When ZnGaAsTe (space group Pmn21) (start: r²SCAN) is calculated with GW (G0W0@r²SCAN), the calculated band gap is 1.68 eV.
We ran PBE on Li2CuP (space group P63/mmc) and found that its calculated band gap is 0.00 eV.